Calculated properties

1. Gd₂BaSe₃ [C2/m], +1.6% biaxial strain parallel to (100): DFT (PBEsol) cell volume per atom 27.3 A^3/atom
2. GaAlAg₂O₄ [R-3m]: DFT-LDA E_form -1.93 eV atom⁻¹